crystal; system; theory; remark; result
amorphous InGaZnO4 generated with a cooling rate of 3 K/ps; "In atom (neighbours O at 2.06, 2.15, 2.23, 2.25, 2.27 and 2.33 Å; nearest metal Ga at 2.96 Å; 2.87 Å from the defect) at interstitial H (charge 0; as H on metal; nearest metals Zn at 1.7 Å, Ga at 2.2 Å, Ga at 2.7 Å, In at 2.9 Å and Zn at 3.2 Å)"; r²SCAN; "a learned potential made the glass; this form is never the stable one in HSE06"; "s-orbital spin population in the atom's PAW sphere -0.002 electrons; atomic p spin population (PAW sphere) -0.002 electrons; d-projected spin population within the atomic PAW sphere 0.000 electrons"
amorphous gallium-zinc oxide (1:2 Ga:Zn); "O atom (neighbours Ga at 1.80 Å (which has 3 O), Zn at 1.87 Å (4 O), Zn at 1.91 Å (4 O); 2.91 Å from the defect) at an O vacancy (charge +1; the missing O was bonded to 2 Ga and 1 Zn; nearest metals Ga at 1.7 Å, Zn at 1.9 Å, Zn at 2.5 Å, Ga at 3.2 Å and Zn at 3.6 Å)"; r²SCAN; "a learned potential made the glass; this form is never the stable one in HSE06"; "s-orbital spin population in the atom's PAW sphere 0.004 electrons; atomic p spin population (PAW sphere) 0.054 electrons"
amorphous indium-gallium oxide (1:1 In:Ga); "O atom (neighbours Ga at 1.84 Å (which has 4 O), In at 2.02 Å (3 O), In at 2.25 Å (5 O); 4.25 Å from the defect) at interstitial H (charge 0; as a hydroxyl; nearest metals Ga at 2.4 Å, Ga at 2.6 Å, In at 2.7 Å, In at 2.8 Å and Ga at 2.8 Å)"; HSE06 on r2SCAN geometries; "a learned potential made the glass; this form is never the stable one in HSE06"; "s-orbital spin population in the atom's PAW sphere 0.005 electrons; atomic p spin population (PAW sphere) 0.049 electrons"
amorphous form of Ga2O3; "Ga atom (neighbours O at 1.85, 1.87 and 1.89 Å; nearest metal Ga at 2.86 Å; 1.81 Å from the defect) with the most spin in its sphere at an O vacancy holding one H (charge 0; as H on metal; the missing O was bonded to 3 Ga; nearest metals Ga at 1.7 Å, Ga at 1.8 Å, Ga at 2.1 Å, Ga at 3.4 Å and Ga at 3.4 Å)"; LAK on r2SCAN geometries; "a learned potential made the glass; this form is never the stable one in HSE06"; "s-orbital spin population in the atom's PAW sphere 0.133 electrons; atomic p spin population (PAW sphere) 0.117 electrons; d-projected spin population within the atomic PAW sphere 0.002 electrons"
a-In–Ga–Zn–O with cation ratio In:Ga:Zn = 2:3:1; "In atom (neighbours O at 2.06, 2.13, 2.14, 2.19, 2.26 and 2.53 Å; nearest metal Ga at 3.07 Å; 4.97 Å from the defect) at an O vacancy holding one H (charge 0; as H on metal; the missing O was bonded to 2 In and 2 Ga; nearest metals In at 1.7 Å, Zn at 1.8 Å, Ga at 2.2 Å, Ga at 3.2 Å and Ga at 3.6 Å)"; LAK on r2SCAN geometries; "a learned potential made the glass; it may ionize in a larger cell; this form is never the stable one in HSE06"; "s-orbital spin population in the atom's PAW sphere 0.003 electrons; atomic p spin population (PAW sphere) 0.001 electrons; d-projected spin population within the atomic PAW sphere 0.000 electrons"
a-In–Ga–Zn–O with cation ratio In:Ga:Zn = 5:1:6; "In atom (neighbours O at 2.10, 2.13, 2.17, 2.20 and 2.22 Å; nearest metal Zn at 2.99 Å; 2.16 Å from the defect) at an O vacancy holding one H (charge 0; as H on metal; the missing O was bonded to 1 In and 3 Zn; nearest metals Zn at 1.9 Å, Zn at 2.0 Å, In at 2.2 Å, Zn at 2.2 Å and Zn at 3.1 Å)"; HSE06 on r2SCAN geometries; "a learned potential made the glass; it may ionize in a larger cell; this form is never the stable one in HSE06"; "s-orbital spin population in the atom's PAW sphere 0.006 electrons; atomic p spin population (PAW sphere) 0.004 electrons; d-projected spin population within the atomic PAW sphere 0.002 electrons"
amorphous gallium-zinc oxide (5:1 Ga:Zn); "Ga atom (neighbours O at 1.82, 1.84, 1.86 and 1.97 Å; nearest metal Ga at 3.08 Å; 4.47 Å from the defect) at an O vacancy holding one H (charge 0; as H on metal; the missing O was bonded to 3 Ga; nearest metals Ga at 1.8 Å, Ga at 2.0 Å, Ga at 2.1 Å, Ga at 3.2 Å and Ga at 3.4 Å)"; LAK on r2SCAN geometries; "a learned potential made the glass; it may ionize in a larger cell; this form is never the stable one in HSE06"; "s-orbital spin population in the atom's PAW sphere 0.010 electrons; atomic p spin population (PAW sphere) 0.004 electrons; d-projected spin population within the atomic PAW sphere 0.000 electrons"
amorphous gallium-zinc oxide (2:1 Ga:Zn); "Ga atom (neighbours O at 1.83, 1.86 and 1.87 Å; nearest metal Zn at 2.77 Å; 1.63 Å from the defect) with the most spin in its sphere at an O vacancy (charge +1; the missing O was bonded to 3 Ga; nearest metals Ga at 1.6 Å, Ga at 1.9 Å, Ga at 2.2 Å, Zn at 3.4 Å and Ga at 3.5 Å)"; HSE06 on r2SCAN geometries; "a learned potential made the glass; this form is never the stable one in HSE06"; "s-orbital spin population in the atom's PAW sphere 0.070 electrons; atomic p spin population (PAW sphere) 0.093 electrons; d-projected spin population within the atomic PAW sphere 0.010 electrons"
a-In–Ga–Zn–O with cation ratio In:Ga:Zn = 1:1:2; "In atom (neighbours O at 2.12, 2.16, 2.17, 2.21, 2.24 and 2.26 Å; nearest metal Zn at 2.94 Å; 4.4 Å from the defect) at an O vacancy (charge +1; the missing O was bonded to 2 In, 1 Ga and 1 Zn; nearest metals Ga at 1.9 Å, In at 2.1 Å, Zn at 2.5 Å, In at 2.7 Å and Ga at 3.0 Å)"; r²SCAN; "a learned potential made the glass; this form is never the stable one in HSE06"; "s-orbital spin population in the atom's PAW sphere 0.002 electrons; atomic p spin population (PAW sphere) 0.000 electrons; d-projected spin population within the atomic PAW sphere 0.000 electrons"
a-In–Ga–Zn–O with cation ratio In:Ga:Zn = 3:1:1; "O atom (neighbours Zn at 2.01 Å (which has 4 O), In at 2.15 Å (5 O), Zn at 2.22 Å (4 O), In at 2.22 Å (4 O); 3.47 Å from the defect) at an O vacancy (charge +1; the missing O was bonded to 4 In; nearest metals In at 2.1 Å, In at 2.2 Å, In at 2.5 Å, In at 2.6 Å and In at 3.6 Å)"; LAK on r2SCAN geometries; "a learned potential made the glass; the structure isn't a minimum in HSE06; this form is never the stable one in HSE06"; "s-orbital spin population in the atom's PAW sphere 0.009 electrons; atomic p spin population (PAW sphere) 0.095 electrons"
a-In–Ga–Zn–O with cation ratio In:Ga:Zn = 1:3:6; "Zn atom (neighbours O at 1.89, 1.96 and 1.97 Å; nearest metal Zn at 2.58 Å; 1.96 Å from the defect) at an O vacancy holding one H (charge 0; as H on metal; the missing O was bonded to 4 Zn; nearest metals Zn at 2.0 Å, Zn at 2.0 Å, Zn at 2.0 Å, Zn at 2.2 Å and Zn at 3.2 Å)"; r²SCAN; "a learned potential made the glass; it may ionize in a larger cell; this form is never the stable one in HSE06"; "s-orbital spin population in the atom's PAW sphere 0.059 electrons; atomic p spin population (PAW sphere) 0.054 electrons; d-projected spin population within the atomic PAW sphere 0.011 electrons"
amorphous In-Zn oxide (In:Zn = 1:3); "Zn atom (neighbours O at 1.97, 2.01, 2.02 and 2.03 Å; H at 1.74 Å; nearest metal Zn at 2.86 Å; 1.74 Å from the defect) at interstitial H (charge 0; as H on metal; nearest metals Zn at 1.7 Å, Zn at 1.8 Å, Zn at 2.5 Å, Zn at 2.8 Å and Zn at 2.8 Å)"; HSE06 on r2SCAN geometries; "a learned potential made the glass; the structure isn't a minimum in HSE06; this form is never the stable one in HSE06"; "s-orbital spin population in the atom's PAW sphere -0.012 electrons; atomic p spin population (PAW sphere) 0.004 electrons; d-projected spin population within the atomic PAW sphere 0.066 electrons"
a-In–Ga–Zn–O with cation ratio In:Ga:Zn = 1:1:4; "O atom (neighbours Zn at 1.95 Å (which has 3 O), Zn at 1.98 Å (4 O), Zn at 1.99 Å (4 O), In at 2.24 Å (6 O); 3.02 Å from the defect) at an O vacancy (charge +1; the missing O was bonded to 1 In and 2 Zn; nearest metals Zn at 1.6 Å, Zn at 1.7 Å, Zn at 2.7 Å, In at 3.0 Å and In at 3.1 Å)"; HSE06 on r2SCAN geometries; "a learned potential made the glass; it may ionize in a larger cell; this form is never the stable one in HSE06"; "s-orbital spin population in the atom's PAW sphere 0.009 electrons; atomic p spin population (PAW sphere) 0.056 electrons"
a-In–Ga–Zn–O with cation ratio In:Ga:Zn = 1:2:1; "In atom (neighbours O at 2.08, 2.08, 2.09, 2.16 and 2.27 Å; nearest metal Zn at 2.96 Å; 4.05 Å from the defect) at interstitial H (charge 0; as H on metal; nearest metals Zn at 1.8 Å, Ga at 2.5 Å, Ga at 2.9 Å, Ga at 3.0 Å and Ga at 3.1 Å)"; r²SCAN; "a learned potential made the glass; this form is never the stable one in HSE06"; "s-orbital spin population in the atom's PAW sphere -0.001 electrons; atomic p spin population (PAW sphere) 0.000 electrons; d-projected spin population within the atomic PAW sphere 0.000 electrons"
amorphous In-Zn oxide (In:Zn = 5:1); "O atom (neighbours Zn at 1.88 Å (which has 4 O), Zn at 1.90 Å (4 O), In at 2.04 Å (3 O); 3.71 Å from the defect) at an O vacancy (charge +1; the missing O was bonded to 1 In and 2 Zn; nearest metals In at 1.7 Å, Zn at 2.1 Å, Zn at 2.7 Å, In at 3.6 Å and In at 3.6 Å)"; LAK on r2SCAN geometries; "a learned potential made the glass; this form is never the stable one in HSE06"; "s-orbital spin population in the atom's PAW sphere 0.003 electrons; atomic p spin population (PAW sphere) 0.057 electrons"
amorphous indium-gallium oxide (2:1 In:Ga); "In atom (neighbours O at 2.06, 2.08, 2.15, 2.21, 2.25 and 2.57 Å; nearest metal In at 3.11 Å; 5.37 Å from the defect) at an O vacancy (charge +1; the missing O was bonded to 3 In and 1 Ga; nearest metals In at 1.9 Å, In at 2.1 Å, Ga at 2.2 Å, In at 2.7 Å and Ga at 3.3 Å)"; LAK on r2SCAN geometries; "a learned potential made the glass; this form is never the stable one in HSE06"; "s-orbital spin population in the atom's PAW sphere 0.002 electrons; atomic p spin population (PAW sphere) 0.001 electrons; d-projected spin population within the atomic PAW sphere 0.001 electrons"
amorphous In2O3; "O atom (neighbours In at 2.09 Å (which has 4 O), In at 2.19 Å (5 O), In at 2.37 Å (6 O), In at 2.46 Å (6 O); 2.35 Å from the defect) at an O vacancy (charge +1; the missing O was bonded to 4 In; nearest metals In at 2.0 Å, In at 2.2 Å, In at 2.3 Å, In at 2.7 Å and In at 3.4 Å)"; HSE06 on r2SCAN geometries; "a learned potential made the glass; it may ionize in a larger cell; this form is never the stable one in HSE06"; "s-orbital spin population in the atom's PAW sphere 0.005 electrons; atomic p spin population (PAW sphere) 0.043 electrons"
a-In–Ga–Zn–O with cation ratio In:Ga:Zn = 3:1:2; "O atom (neighbours Zn at 1.99 Å (which has 4 O), Zn at 2.01 Å (5 O), In at 2.08 Å (6 O), Zn at 2.10 Å (5 O); H at 2.04 Å; 2.04 Å from the defect) at interstitial H (charge 0; as H on metal; nearest metals Zn at 1.7 Å, Zn at 1.9 Å, Zn at 2.7 Å, In at 3.0 Å and Zn at 3.1 Å)"; LAK on r2SCAN geometries; "a learned potential made the glass; the structure isn't a minimum in HSE06; this form is never the stable one in HSE06"; "s-orbital spin population in the atom's PAW sphere 0.009 electrons; atomic p spin population (PAW sphere) 0.112 electrons"
amorphous Ga-Zn oxide (Ga:Zn = 1:1); "Ga atom (neighbours O at 1.81, 1.84 and 1.85 Å; nearest metal Ga at 3.03 Å; 1.92 Å from the defect) at an O vacancy (charge +1; the missing O was bonded to 2 Ga and 1 Zn; nearest metals Ga at 1.9 Å, Ga at 1.9 Å, Ga at 3.5 Å, Ga at 3.6 Å and Zn at 3.6 Å)"; LAK on r2SCAN geometries; "a learned potential made the glass; the structure isn't a minimum in HSE06; this form is never the stable one in HSE06"; "s-orbital spin population in the atom's PAW sphere 0.029 electrons; atomic p spin population (PAW sphere) 0.048 electrons; d-projected spin population within the atomic PAW sphere 0.013 electrons"
a-In–Ga–Zn–O with cation ratio In:Ga:Zn = 3:2:1; "O atom (neighbours Ga at 1.88 Å (which has 4 O), Ga at 1.91 Å (4 O), In at 2.13 Å (4 O); 3.24 Å from the defect) at an O vacancy (charge +1; the missing O was bonded to 3 In and 1 Ga; nearest metals In at 1.6 Å, Ga at 2.0 Å, In at 2.5 Å, In at 2.7 Å and Zn at 3.3 Å)"; r²SCAN; "a learned potential made the glass; it may ionize in a larger cell; this form is never the stable one in HSE06"; "s-orbital spin population in the atom's PAW sphere 0.005 electrons; atomic p spin population (PAW sphere) 0.015 electrons"
a-In–Ga–Zn–O with cation ratio In:Ga:Zn = 2:1:2; "O atom (neighbours Ga at 1.84 Å (which has 4 O), In at 2.07 Å (4 O), In at 2.26 Å (7 O); 2.46 Å from the defect) at an O vacancy (charge +1; the missing O was bonded to 1 In, 1 Ga and 1 Zn; nearest metals Zn at 1.8 Å, In at 1.9 Å, Ga at 2.4 Å, Zn at 3.0 Å and In at 3.3 Å)"; LAK on r2SCAN geometries; "a learned potential made the glass; this form is never the stable one in HSE06"; "s-orbital spin population in the atom's PAW sphere 0.006 electrons; atomic p spin population (PAW sphere) 0.064 electrons"
amorphous indium-zinc oxide (1:2 In:Zn); "Zn atom (neighbours O at 1.86 and 1.89 Å; nearest metal In at 3.01 Å; 1.89 Å from the defect) at an O vacancy (charge +1; the missing O was bonded to 1 In and 3 Zn; nearest metals Zn at 1.9 Å, Zn at 2.5 Å, In at 2.5 Å, Zn at 2.7 Å and Zn at 3.0 Å)"; HSE06 on r2SCAN geometries; "a learned potential made the glass; this form is never the stable one in HSE06"; "s-orbital spin population in the atom's PAW sphere 0.059 electrons; atomic p spin population (PAW sphere) 0.050 electrons; d-projected spin population within the atomic PAW sphere 0.008 electrons"
a-In–Ga–Zn–O with cation ratio In:Ga:Zn = 1:3:2; "Zn atom (neighbours O at 1.93, 1.99, 2.06, 2.11 and 2.14 Å; nearest metal Ga at 2.81 Å; 4.71 Å from the defect) at an O vacancy (charge +1; the missing O was bonded to 2 Ga and 1 Zn; nearest metals Ga at 1.6 Å, Zn at 1.9 Å, Ga at 2.5 Å, Ga at 3.0 Å and In at 3.5 Å)"; LAK on r2SCAN geometries; "a learned potential made the glass; it may ionize in a larger cell; this form is never the stable one in HSE06"; "s-orbital spin population in the atom's PAW sphere 0.005 electrons; atomic p spin population (PAW sphere) 0.003 electrons; d-projected spin population within the atomic PAW sphere 0.001 electrons"
amorphous In-Ga oxide (In:Ga = 1:2); "Ga atom (neighbours O at 1.83, 1.89 and 1.95 Å; nearest metal Ga at 2.91 Å; 1.92 Å from the defect) with the most spin in its sphere at an O vacancy holding one H (charge 0; as H on metal; the missing O was bonded to 2 Ga; nearest metals Ga at 1.6 Å, Ga at 1.9 Å, Ga at 2.6 Å, In at 3.2 Å and Ga at 3.5 Å)"; r²SCAN; "a learned potential made the glass; it may ionize in a larger cell; this form is never the stable one in HSE06"; "s-orbital spin population in the atom's PAW sphere 0.189 electrons; atomic p spin population (PAW sphere) 0.138 electrons; d-projected spin population within the atomic PAW sphere 0.001 electrons"